DFT results

* Cd3ZnSe4 (P-43m), neutral Se vacancy: r2SCAN meta-GGA M_tot(with vacancy) − M_tot(pristine) 0.00 μB
* InGd3Si (#65), neutral In vacancy: r2SCAN meta-GGA M_tot(with vacancy) − M_tot(pristine) 0.76 μB
* Au8CaNa3Cs4 (#6), neutral Na vacancy: r2SCAN meta-GGA M_tot(with vacancy) − M_tot(pristine) 0.00 μB
* Gd3B2N4 (#71), neutral N vacancy: r2SCAN meta-GGA M_tot(with vacancy) − M_tot(pristine) 0.06 μB